DFT results

Crystal & Symmetry & Case & Method & Remark & Rigid ΔW$_{sep}$ per Ag atom (doped minus pure crystal) [eV] & σ$_{max}$ of the rigid traction–separation curve (estimated at the PBEsol peak position) [GPa] & Relative change in cohesive strength vs. the pure crystal (estimated at the separation where the PBEsol traction peaks) [%] \\
\hline
Co & P6$_3$/mmc & (0001) cleavage with Ag replacing Co atoms at the fracture plane, 4.78 Ag per nm² or 1 per 4 primitive cells of the plane, neutral cell, cut between atomic planes 1.98 Å apart & RPBE on rescaled PBEsol geometries & not checked against measurements & -0.83 & 25.1 & -13.3 \\